Simulation summary

Formula & System & Method & Remark & Result \\
\hline
bare AlN(10-10) & ordered monolayer of the phosphonic acid C11H23O3P (R-PO(OH)2 → RPO3H* + H*, R = undec-10-enyl, H* on a surface anion), 2.59 molecules per nm², 2 per cell & rev-vdW-DF2 & protons moved, so the layer isn't quite the equation's product & gauche defect count of the molecular tails 0 per cell; average number of bonds between adsorbate and surface, Nb 2 per molecule; bond length ⟨r(O_mol–Al_surf)⟩ 1.76 Å \\
pristine monoclinic WO3(001) & etch step *W + *OH + HCl(g) → *W-Cl + H2O(g) (HCl turning OH into H2O; once the site has reacted with 1 HCl), surface unit cell of 1.08 nm² & HSE06-D3(BJ)//r2SCAN+rVV10 & not checked against measurements; other bonds change too & energy of reaction at the most favorable site found, from isolated reactants to desorbed products 0.20 eV \\
hydroxylated monoclinic HfO2(-111) with terminal and bridging OH densities of 2.3 and 2.3 nm⁻² respectively & band of the Hf-O stretch of OH bonded to Hf (one mode per cell) at the reacting site before the step O-H* + O-Hf(OH)3* → (O)2Hf(OH)2* + H2O (earlier: HfCl4 binds at O-H and loses Cl as HCl, then H2O replaces the grafted group's Cl with OH, releasing HCl (three times)), 1.3 nm² supercell & r2SCAN+rVV10 & not checked against measurements & IR intensity per cell with the field normal to the surface 3.2 km/mol \\
alpha-cristobalite SiO2 (101) surface carrying 4.9 × 10¹⁴ single silanols/cm² & band of the umbrella of CH3 bonded to N (6 modes per cell) at the reacting site after the step O-H* + HfCp(NMe2)3 → O-Hf(NMe2)3* + CpH, 1.6 nm² supercell & PBEsol & not checked against measurements; the product may have lower forms & IR intensity per cell with the field normal to the surface 4.5 km/mol \\